{"formula": "reaction Cu(Me-amd)* → Cu(CH3NC(CH3)NCH2)* + H* on Al-terminated θ-CuAl2(001) precovered with 6.2 C2H5 per nm²", "case": "1.46 nm² cell, Me-amd: N,N'-dimethylacetamidinate", "xc": "harmonic transition-state theory on r2SCAN+rVV10//rev-vdW-DF2", "remark": "the same calculation in rev-vdW-DF2 missed its lab check on clean surfaces' barriers; the layer has a lower arrangement that the search missed; the surface itself rearranges; the layer rearranges into a higher form than its reference, and a lower one may exist; may be too fast, as any rise to the separated fragments isn't counted", "log10 of the reaction probability per collision from the gas (300 °C, if the layer doesn't block it)": 0.0}
{"formula": "Si (silicon)", "case": "lithium in an interstitial position paired with substitutional zinc, charge 0, spin 1/2, about C1 symmetry, nucleus: Si with 4 Si at 2.36 to 2.37 Å, 7.69 Å from the atom with the most spin", "xc": "HSE", "remark": "probably depends on the cell's size; the isotropic part lacks core polarization", "principal ²⁹Si hyperfine value (smallest in size) [MHz]": -3.83, "principal ²⁹Si hyperfine value (middle in size) [MHz]": -4.27, "principal ²⁹Si hyperfine value (largest in size) [MHz]": -14.5}
{"formula": "bare Re(0001) substrate", "case": "ordered monolayer of the carboxylic acid C9H18O2 (R-COOH → RCOO* + ½ H2, R = octyl), Γ = 5.08 molecules nm⁻², 1/cell", "xc": "rev-vdW-DF2", "remark": "not checked against measurements", "reaction energy per molecule (from the uncoated surface and the gas, negative if favourable) [eV]": -2.05, "reaction energy per area (from the uncoated surface and the gas, negative if favourable) [eV/nm²]": -10.4, "work function of the uncoated surface [eV]": 5.26}
{"formula": "amorphous gallium zinc oxide with an atomic Ga:Zn ratio of 2:1", "case": "O atom (bonded to 2 Ga and 1 Zn; 3.07 Å from the defect) at interstitial H (charge +1; as a hydroxyl; nearest metals Ga at 2.4 Å, Ga at 2.6 Å, Zn at 2.6 Å, Ga at 2.6 Å and Zn at 3.2 Å)", "xc": "r²SCAN", "remark": "such values missed their lab check; a learned potential made the glass", "quadrupole coupling C_Q of ¹⁷O [MHz]": 5.55, "field-gradient asymmetry η": 0.87}
{"formula": "inward diffusion of O at the Mo/Si-terminated tetragonal MoSi2(110) surface", "case": "1.9 O atoms/nm², from its most stable site up to 2.15 Å deep to that 2.15 to 4.3 Å deep", "xc": "RPBE + harmonic transition-state theory on rescaled rev-vdW-DF2 geometries and vibrations", "remark": "not checked against measurements; a host atom moved far off its site", "log10 of the rate constant in s⁻¹ (200 °C)": -13.0, "log10 of the rate constant in s⁻¹ (300 °C)": -8.5, "log10 of the rate constant in s⁻¹ (400 °C)": -5.4}
{"formula": "bare β-Ga2O3(010)", "case": "ordered monolayer of the alcohol C10H5F17O (R-OH → RO* + H*, R = 1H,1H,2H,2H-perfluorodecyl, H* on a surface anion)", "xc": "optB88-vdW on rev-vdW-DF2 geometries", "remark": "not checked against measurements; the uncoated surface has a lower, rebuilt form; a small difference, which magnifies errors; at one density or more, includes a rearrangement of the surface", "reaction energy per added molecule (on going from 1.46 to 2.91 per nm², negative if favourable) [eV]": -2.6}
{"formula": "amorphous Al2O3 on amorphous InGaZnO4", "case": "In atom (bonded to 5 O at 2.11 to 2.38 Å; 4.4 Å from the defect's centre; 0.7 Å into the amorphous Al2O3 from the interface) at an O vacancy with added H (charge +3; 3.4 Å into the amorphous Al2O3 from the interface) in a stack", "xc": "HSE06 ΔSCF", "remark": "atoms' shifts narrowly missed their lab check; one small model of the interface; includes a wider rearrangement of the stack; atoms move off their sites; the passivant doesn't stay bonded at the defect; the band offset between the layers probably has the wrong sign", "core-level In 3d binding-energy shift (relative to the mean line inside the amorphous InGaZnO4 without the defect) [eV]": 0.89}
{"formula": "gas-phase abstraction MoH2(EtCp)2 + OH → MoH(EtCp)2 + H2O", "xc": "ωB97X-D3(BJ)", "reaction entropy at 298 K and 1 bar [J/(mol K)]": 7.7, "zero-point contribution to the reaction enthalpy [kJ/mol]": 8.2}
{"formula": "AlN (aluminum nitride)", "case": "substitutional calcium impurity at the aluminum site paired with a substitutional beryllium impurity at the aluminum site, charge -1, spin 1/2, about C1 symmetry, nucleus: Al with 4 N at 1.86 to 1.90 Å, 1.9 Å from the atom with the most spin", "xc": "HSE", "quadrupole coupling eQVzz/h of ²⁷Al [MHz]": -4.37, "field-gradient asymmetry η": 0.52, "net spin on the atom (in its Voronoi cell) [electrons]": -0.001, "net s spin on the atom (in its PAW sphere) [electrons]": -0.003, "net p spin on the atom (in its PAW sphere) [electrons]": -0.006, "net d spin on the atom (in its PAW sphere) [electrons]": 0.004}
{"formula": "α-cristobalite SiO2(101) slab bearing 4.9 single silanols (≡Si-OH) per square nanometer of surface", "case": "band of the Ti-O stretch of O bonded to Hf and Ti (one mode per cell) at the reacting site after the step Hf-O-H* + Ti(OMe)4 → Hf-O-Ti(OMe)3* + MeOH (earlier: HfCl4 binds at O-H and loses Cl as HCl, then H2O replaces the grafted group's Cl with OH, releasing HCl (three times)), in-plane cell area of 1.6 nm²", "xc": "r2SCAN+rVV10", "remark": "not checked against measurements; the product may have lower forms; less sure, as it couples to atoms that were held", "infrared intensity (per cell, field normal to the surface) [km/mol]": 210}
{"formula": "pristine monoclinic ZrO2(-111)", "case": "surface O atom (bonded to 2 Zr, and to C of the adsorbate; 0.1 Å above the adsorbate-free surface's top heavy atom) beside intact adsorbed CoCp(CO)2, adsorbed at an areal density of 0.75/nm²", "xc": "r2SCAN ΔSCF on r2SCAN+rVV10 geometries", "remark": "its lab check passed, but had no case like this; less sure, as electrons probably drifted into a level that the hole pulls down", "core-level O 1s binding energy (from the vacuum level of the adsorbate-free surface, calibrated to one measured line) [eV]": 536.37, "core-level O 1s binding-energy shift (relative to the substrate's own line) [eV]": 1.22, "final-state (screening) part of the O 1s shift (relative to the substrate's own line) [eV]": 0.51}
{"formula": "near-interface Ga dangling bond backed by three N, HfO2 on GaN(0001)", "case": "0.7 Å into the GaN from interface 1, the Ga face, (0001), of GaN against HfO2, total charge 0, reaction: Ga-H + H′2 → Ga-H′ + HH′", "xc": "r2SCAN+rVV10 + transition-state theory with a kT/h prefactor", "remark": "one path at one site in one model; not checked against measurements", "log10 of the zero-point-corrected forward rate per second (at 125 °C)": -5.7, "log10 of the zero-point-corrected forward rate per second (at 400 °C)": 2.1, "log10 of the zero-point-corrected reverse rate per second (at 125 °C)": -5.7, "log10 of the zero-point-corrected reverse rate per second (at 400 °C)": 2.1}